Computed values

Al2AuCu5 (space group Pbam) by r²SCAN => absorption of a small sphere in water (400 to 700 nm) 24 μm²/μm³, absorption of a small sphere in water (700 to 1350 nm) 1.3 μm²/μm³
Co3TaB2 (space group P6/mmm) by r²SCAN => absorption of a small sphere in water (400 to 700 nm) 15 μm²/μm³, absorption of a small sphere in water (700 to 1350 nm) 3.1 μm²/μm³
Ga3Pt4ScBa2 (space group P-4m2) by r²SCAN => absorption of a small sphere in water (400 to 700 nm) 23 μm²/μm³, absorption of a small sphere in water (700 to 1350 nm) 6.8 μm²/μm³
Sr5Ca2Sn3N2 (space group Cmmm) by r²SCAN => absorption of a small sphere in water (400 to 700 nm) 13 μm²/μm³, absorption of a small sphere in water (700 to 1350 nm) 3.8 μm²/μm³
AlPd5Ti (space group P4/mmm) by r²SCAN => absorption of a small sphere in water (400 to 700 nm) 8.1 μm²/μm³, absorption of a small sphere in water (700 to 1350 nm) 2.1 μm²/μm³
Sr2MgIrGa2 (space group Ibam) by r²SCAN => absorption of a small sphere in water (400 to 700 nm) 22 μm²/μm³, absorption of a small sphere in water (700 to 1350 nm) 7.4 μm²/μm³
Mn5VSi2 (space group R-3m) by r²SCAN => absorption of a small sphere in water (400 to 700 nm) 6.3 μm²/μm³, absorption of a small sphere in water (700 to 1350 nm) 2.9 μm²/μm³
Ir4Ti3Sc (space group P4/mmm) by r²SCAN => absorption of a small sphere in water (400 to 700 nm) 9.3 μm²/μm³, absorption of a small sphere in water (700 to 1350 nm) 4.7 μm²/μm³
Sn3Mg (space group P63/mmc) by r²SCAN => absorption of a small sphere in water (400 to 700 nm) 4.5 μm²/μm³, absorption of a small sphere in water (700 to 1350 nm) 1.4 μm²/μm³
ZnCu4S4 (space group I-42m) by r²SCAN => absorption of a small sphere in water (400 to 700 nm) 5.9 μm²/μm³, absorption of a small sphere in water (700 to 1350 nm) 35 μm²/μm³
Ca4Ni3C3N2 (space group C2/m) by r²SCAN => absorption of a small sphere in water (400 to 700 nm) 23 μm²/μm³, absorption of a small sphere in water (700 to 1350 nm) 5.7 μm²/μm³
HfTi2Pt9 (space group P4/mmm) by r²SCAN => absorption of a small sphere in water (400 to 700 nm) 6.4 μm²/μm³, absorption of a small sphere in water (700 to 1350 nm) 2.2 μm²/μm³
Ga4InPd3Sr2 (space group P-4m2) by r²SCAN => absorption of a small sphere in water (400 to 700 nm) 30 μm²/μm³, absorption of a small sphere in water (700 to 1350 nm) 4.4 μm²/μm³
AgCu4Tm (space group F-43m) by r²SCAN => absorption of a small sphere in water (400 to 700 nm) 21 μm²/μm³, absorption of a small sphere in water (700 to 1350 nm) 7.1 μm²/μm³
Au3SrGe (space group P4/nmm) by r²SCAN => absorption of a small sphere in water (400 to 700 nm) 24 μm²/μm³, absorption of a small sphere in water (700 to 1350 nm) 6.3 μm²/μm³
W4Mo (space group I4/m) by r²SCAN => absorption of a small sphere in water (400 to 700 nm) 10 μm²/μm³, absorption of a small sphere in water (700 to 1350 nm) 5.4 μm²/μm³
SnMg2Ba2Si (space group P4mm) by r²SCAN => absorption of a small sphere in water (400 to 700 nm) 11 μm²/μm³, absorption of a small sphere in water (700 to 1350 nm) 1.8 μm²/μm³
ZnRhNi6 (space group Fmmm) by r²SCAN => absorption of a small sphere in water (400 to 700 nm) 14 μm²/μm³, absorption of a small sphere in water (700 to 1350 nm) 3.2 μm²/μm³
PdSc2 (space group Pnma) by r²SCAN => absorption of a small sphere in water (400 to 700 nm) 20 μm²/μm³, absorption of a small sphere in water (700 to 1350 nm) 6.2 μm²/μm³
Rh2LaGeSb (space group P4/nmm) by r²SCAN => absorption of a small sphere in water (400 to 700 nm) 19 μm²/μm³, absorption of a small sphere in water (700 to 1350 nm) 7.7 μm²/μm³
GaAu4Ag4 (space group I4/mmm) by r²SCAN => absorption of a small sphere in water (400 to 700 nm) 29 μm²/μm³, absorption of a small sphere in water (700 to 1350 nm) 1.5 μm²/μm³
Al5CuRhLa (space group Imm2) by r²SCAN => absorption of a small sphere in water (400 to 700 nm) 15 μm²/μm³, absorption of a small sphere in water (700 to 1350 nm) 5.3 μm²/μm³
Ir4Rh5Ta4 (space group I4/m) by r²SCAN => absorption of a small sphere in water (400 to 700 nm) 8.1 μm²/μm³, absorption of a small sphere in water (700 to 1350 nm) 3.5 μm²/μm³
ErAu3 (space group Pmmn) by r²SCAN => absorption of a small sphere in water (400 to 700 nm) 25 μm²/μm³, absorption of a small sphere in water (700 to 1350 nm) 4.8 μm²/μm³
V2InC (space group P63/mmc) by r²SCAN => absorption of a small sphere in water (400 to 700 nm) 12 μm²/μm³, absorption of a small sphere in water (700 to 1350 nm) 4.8 μm²/μm³
ScZr6In (space group P-6m2) by r²SCAN => absorption of a small sphere in water (400 to 700 nm) 13 μm²/μm³, absorption of a small sphere in water (700 to 1350 nm) 4.3 μm²/μm³
Lu6Cu23 (space group Fm-3m) by r²SCAN => absorption of a small sphere in water (400 to 700 nm) 23 μm²/μm³, absorption of a small sphere in water (700 to 1350 nm) 3.1 μm²/μm³
HfNiRhSn (space group F-43m) by r²SCAN => absorption of a small sphere in water (400 to 700 nm) 12 μm²/μm³, absorption of a small sphere in water (700 to 1350 nm) 7.0 μm²/μm³
Bi4Zn2Sr3 (space group C2/m) by r2SCAN+rVV10 => absorption of a small sphere in water (400 to 700 nm) 12 μm²/μm³, absorption of a small sphere in water (700 to 1350 nm) 5.4 μm²/μm³
ZnIrZr2 (space group Amm2) by r²SCAN => absorption of a small sphere in water (400 to 700 nm) 15 μm²/μm³, absorption of a small sphere in water (700 to 1350 nm) 4.3 μm²/μm³
Al5Si (space group Cmmm) by r²SCAN => absorption of a small sphere in water (400 to 700 nm) 2.9 μm²/μm³, absorption of a small sphere in water (700 to 1350 nm) 0.82 μm²/μm³
La2Si2I (space group Imma) by r2SCAN+rVV10 => absorption of a small sphere in water (400 to 700 nm) 17 μm²/μm³, absorption of a small sphere in water (700 to 1350 nm) 5.4 μm²/μm³